Calculations on ScInAlN3 (scandium indium aluminum nitride) [P3m1, No. 156] with DFT-r2SCAN yield a formation energy of -1.10 eV per atom.
Calculations on Mo2BGa [P63/mmc, No. 194] with DFT (LDA) (remark: doubtful: it includes the strain energy of another functional's geometry) yield a formation energy of -0.30 eV per atom.
With r²SCAN+rVV10, we obtain for TaNbW2C2 (tantalum niobium tungsten carbide) [Pm, No. 6] a formation energy of -0.37 eV per atom.
With DFT-PBEsol, we obtain for intermetallic SrY2Ag2Au [I4mm, No. 107] a formation energy of -0.48 eV per atom.
Calculations on intermetallic CaAgZn2 [R3m, No. 160] with DFT-r2SCAN yield a formation energy of -0.21 eV per atom.
Calculations on W5Nb3 [P-4m2] with mBEEF yield a formation energy of 0.17 eV per atom.
Calculations on BaSnTe (barium tin telluride) [P-6m2, No. 187] with optB86b-vdW yield a formation energy of -0.80 eV per atom.
With DFT-HSE06, we obtain for Bi3YO4Se2 [Amm2, No. 38] a formation energy of -1.49 eV per atom.
With PET-OMAD-S (machine-learned potential), we obtain for intermetallic RuCu5 [R32, No. 155] a formation energy of 0.21 eV per atom.
Calculations on intermetallic NiCuAl2 [Cm, No. 8] with DFT-PBEsol yield a formation energy of -0.40 eV per atom.
With WC, we obtain for AuCuGa2Te4 (gold copper gallium telluride) [I-42m, No. 121] a formation energy of -0.21 eV per atom.
Calculations on LiZn2GaSe4 (lithium zinc gallium selenide) [I-42m, No. 121] with MACE-MPA-0 (machine-learned potential) yield a formation energy of -0.83 eV per atom.
Calculations on CsNCO [R3m, No. 160] with DFT-PBEsol yield a formation energy of -1.02 eV per atom.
Experiment gives Cr2N (P-31m) a formation enthalpy of -25.2 kcal/mol (298 K). Calculations on β-dichromium nitride [P-31m, No. 162] with DFT-PBEsol yield a formation energy of -0.54 eV per atom.
With TM, we obtain for SrAgPdGe2 (strontium silver palladium germanide) [I-4m2, No. 119] a formation energy of -0.51 eV per atom.
With DFT-r2SCAN, we obtain for CaGa3 [Pm-3m] a formation energy of -0.29 eV per atom.
Calculations on Hf3ZrO (hafnium zirconium oxide) [Pm-3m, No. 221] with DFT-HSE06 (remark: doubtful: it includes the strain energy of another functional's geometry) yield a formation energy of -1.10 eV per atom.
With DFT (LDA), we obtain for Ga3InS2Te4 [P1, No. 1] (remark: doubtful: it includes the strain energy of another functional's geometry) a formation energy of -0.37 eV per atom.
With DFT (LDA), we obtain for In2Ga4PBi5 [P3m1, No. 156] a formation energy of 0.03 eV per atom.
Calculations on Ti2Ge3C5 [P3m1, No. 156] with PET-MAD-S 1.6 (machine-learned potential) yield a formation energy of 0.09 eV per atom.
With vdW-DF, we obtain for Ba2AuAs (barium gold arsenide) [Fm-3m, No. 225] a formation energy of -1.19 eV per atom.
With PET-MAD-S 1.6 (machine-learned potential), we obtain for MgHg2PbTeS3 [P1, No. 1] a formation energy of -0.58 eV per atom.
Calculations on CsInSe2 (cesium indium selenide) [C2/c, No. 15] with DFT (LDA) yield a formation energy of -0.90 eV per atom.
With DFT-PBEsol, we obtain for intermetallic La2NiZn [Amm2, No. 38] a formation energy of -0.24 eV per atom.